Computed values

Q: What does r2SCAN meta-GGA give for Sc₂Se in Cmcm, orthorhombic?
A: The states at the Fermi level is 0.74 per eV per atom.

Q: What does r2SCAN meta-GGA give for Hf₄Fe₃Ni in Pmmm, orthorhombic?
A: The states at the Fermi level is 0.48 per eV per atom.